C [Fd-3m, cubic], substitutional Ag atom (AgC), charge -1, spin 1, about C3v symmetry, nucleus: C with 4 C at 1.47 to 1.56 Å, 2.64 Å from the atom with the most spin, mean of 3 alike | r2SCAN on HSE06 geometries | net spin on the atom (in its Voronoi cell) -0.008 electrons
GaP, Ti at the Ga position (TiGa), charge 0, spin 1/2, about D2 symmetry, nucleus: P with 4 Ga at 2.36 Å, 5.96 Å from the atom with the most spin, mean of 4 alike | r2SCAN on HSE06 geometries | net spin on the atom (in its Voronoi cell) -0.002 electrons
hafnon (HfSiO4), Bi at the Hf position (BiHf), charge 0, spin 1/2, about D2d symmetry, nucleus: Hf with 8 O at 2.10 to 2.29 Å, 3.65 Å from the atom with the most spin, mean of 4 alike | PBEsol on HSE06 geometries | net spin on the atom (in its Voronoi cell) -0.001 electrons
o-HfO2 [Pca21, orthorhombic], C–F defect pair (CO–FO), charge +2, spin 1/2, on the O site with 3 Hf at a mean 2.10 Å and the O site with 3 Hf at a mean 2.10 Å, about C1 symmetry, nucleus: Hf with 6 O at 2.09 to 2.30 Å and 1 C at 2.23 Å, 2.23 Å from the atom with the most spin | DD-PBE0 on HSE06 geometries (remark: the electron may be partly the host's own) | net spin on the atom (in its Voronoi cell) 0.043 electrons
4H-SiC [P63mc], Ca on Si's site, 4H polytype, charge -1, spin 1/2, on the quasi-cubic site of Si, about Cs symmetry, nucleus: C with 4 Si at 1.87 to 1.90 Å, 2.73 Å from the atom with the most spin, mean of 2 alike | r2SCAN on HSE06 geometries | net spin on the atom (in its Voronoi cell) 0.055 electrons
Si, Ga–Mn defect pair (Ga_Si–Mn_i), charge 0, spin 2, about Cs symmetry, nucleus: Si with 4 Si at 2.33 to 2.36 Å, 4.82 Å from the atom with the most spin, mean of 2 alike | DD-PBE0 on HSE06 geometries | net spin on the atom (in its Voronoi cell) 0.021 electrons
ordered Hf0.5Zr0.5O2 [Pc, monoclinic], Sc–W defect pair (ScHf–WHf), polar orthorhombic phase, Hf and Zr in alternate (001) planes, charge 0, spin 1/2, about C1 symmetry, nucleus: Zr with 7 O at 2.03 to 2.27 Å, 3.41 Å from the atom with the most spin | HSE | net spin on the atom (in its Voronoi cell) 0.007 electrons | net s spin on the atom (in its PAW sphere) 0.001 electrons | net d spin on the atom (in its PAW sphere) 0.005 electrons
zinc-blende GaAs [F-43m], N on As's site next to O on As's site, charge 0, spin 1/2, about Cs symmetry, nucleus: Ga with 1 N at 2.07 Å and 2 As at 2.55 Å, with the most spin | r2SCAN on HSE06 geometries (remark: this charge is never the stable one) | net spin on the atom (in its Voronoi cell) 0.400 electrons
GaN, Mn–Zn defect pair (MnGa–ZnGa), charge 0, spin 3/2, about Cs symmetry, nucleus: Mn with 4 N at 1.81 to 1.94 Å, part of the defect and with the most spin | r2SCAN on HSE06 geometries | net spin on the atom (in its Voronoi cell) 2.909 electrons
theta-Al2O3 [C2/m, monoclinic], Mg–H defect pair (Mg_Al–H_i), charge -1, spin 1/2, on the Al site with 6 O at a mean 1.93 Å, about C1 symmetry, nucleus: Al with 4 O at 1.77 to 1.79 Å and 1 H at 1.99 Å, 1.99 Å from the atom with the most spin | r2SCAN on HSE06 geometries (remark: this charge is never the stable one) | net spin on the atom (in its Voronoi cell) 0.034 electrons
baddeleyite (ZrO2), Mn at the Zr position (MnZr), charge -1, spin 2, about C1 symmetry, nucleus: Zr with 7 O at 2.06 to 2.31 Å, 3.3 Å from the atom with the most spin | DD-PBE0 on HSE06 geometries | net spin on the atom (in its Voronoi cell) 0.006 electrons
zinc-blende Si0.5Ge0.5, Ni at the Si position (NiSi), an ordered alloy, charge +1, spin 1/2, about C3v symmetry, nucleus: Ni with 4 Ge at 2.31 to 2.35 Å, part of the defect and with the most spin | DD-PBE0 on HSE06 geometries (remark: sensitive to the k-mesh) | net spin on the atom (in its Voronoi cell) 0.378 electrons
beta-Si3N4, C–Hf defect pair (CSi–HfSi), charge +1, spin 1/2, about C1 symmetry, nucleus: Hf with 5 N at 1.99 to 2.78 Å, part of the defect, 3.22 Å from the atom with the most spin | r2SCAN on HSE06 geometries | net spin on the atom (in its Voronoi cell) -0.004 electrons
sinoite (Si2N2O), Al–B defect pair (AlSi–BSi), charge 0, spin 1, about C1 symmetry, nucleus: Si with 1 O at 1.62 Å and 3 N at 1.66 to 1.82 Å, 3.23 Å from the atom with the most spin | HSE | net spin on the atom (in its Voronoi cell) -0.008 electrons | net s spin on the atom (in its PAW sphere) -0.003 electrons | net p spin on the atom (in its PAW sphere) -0.009 electrons
rutile SnO2, Al–F defect pair (AlSn–FO), charge +1, spin 1/2, about Cs symmetry, nucleus: F with 2 Sn at 2.18 to 2.19 Å and 1 Al at 2.21 Å, part of the defect, 2.98 Å from the atom with the most spin | r2SCAN on HSE06 geometries | net spin on the atom (in its Voronoi cell) -0.001 electrons
hexagonal La2O3 [P-3m1, trigonal], F–vacancy defect pair (FO–VLa), charge -3, spin 1/2, on the O site with 4 La at a mean 2.39 Å, about Cs symmetry, nucleus: La with 6 O at 2.38 to 2.73 Å and 1 F at 2.48 Å, with the most spin, mean of 2 alike | r2SCAN on HSE06 geometries | net spin on the atom (in its Voronoi cell) 0.081 electrons
α-quartz SiO2, Ga–P defect pair (GaSi–PSi), charge +1, spin 1/2, about C1 symmetry, nucleus: Si with 4 O at 1.60 to 1.64 Å, 3.87 Å from the atom with the most spin | r2SCAN on HSE06 geometries (remark: HSE06, which gave the structure, may spread the hole too far) | net spin on the atom (in its Voronoi cell) -0.001 electrons
diamond-cubic Ge [Fd-3m], Cu on Ge's site, at the measured lattice, charge -2, spin 1/2, about Cs symmetry, nucleus: Ge with 4 Ge at 2.45 to 2.46 Å, 2.46 Å from the atom with the most spin, mean of 2 alike | PBEsol on HSE06 geometries (remark: probably depends on the cell's size; sensitive to the k-mesh) | net spin on the atom (in its Voronoi cell) 0.026 electrons
zircon (ZrSiO4), F–H defect pair (F_O–H_i), charge +1, spin 1/2, about C1 symmetry, nucleus: Zr with 7 O at 2.12 to 2.49 Å and 1 F at 2.35 Å, with the most spin | HSE (remark: this charge is never the stable one) | net spin on the atom (in its Voronoi cell) 0.729 electrons | net s spin on the atom (in its PAW sphere) 0.064 electrons | net p spin on the atom (in its PAW sphere) -0.004 electrons | net d spin on the atom (in its PAW sphere) 0.583 electrons | net f spin on the atom (in its PAW sphere) 0.001 electrons
cubic Y2O3, Ge–Si defect pair (GeY–SiY), charge +1, spin 1/2, on the Y site with 6 O at a mean 2.28 Å and the Y site with 6 O at a mean 2.28 Å, about C1 symmetry, nucleus: Y with 6 O at 2.25 to 2.37 Å, 3.79 Å from the atom with the most spin | HSE (remark: this charge is never the stable one) | net spin on the atom (in its Voronoi cell) 0.006 electrons | net s spin on the atom (in its PAW sphere) 0.001 electrons | net p spin on the atom (in its PAW sphere) 0.004 electrons | net d spin on the atom (in its PAW sphere) 0.004 electrons | net f spin on the atom (in its PAW sphere) 0.001 electrons
InP, Si–vacancy defect pair (SiIn–VP), charge +1, spin 1/2, about Cs symmetry, nucleus: P with 1 Si at 2.28 Å and 3 In at 2.61 to 2.62 Å, 2.28 Å from the atom with the most spin, mean of 3 alike | DD-PBE0 on HSE06 geometries | net spin on the atom (in its Voronoi cell) 0.059 electrons